Calculated properties

According to r²SCAN+rVV10 and r²SCAN, IO2F (P212121) has an elastic constant C$_{11}$ of 38.7 GPa, an elastic constant C$_{12}$ of 26.3 GPa, an elastic constant C$_{13}$ of 10.6 GPa, an elastic constant C$_{22}$ of 59.9 GPa, an elastic constant C$_{23}$ of 15.7 GPa and an elastic constant C$_{33}$ of 59.0 GPa.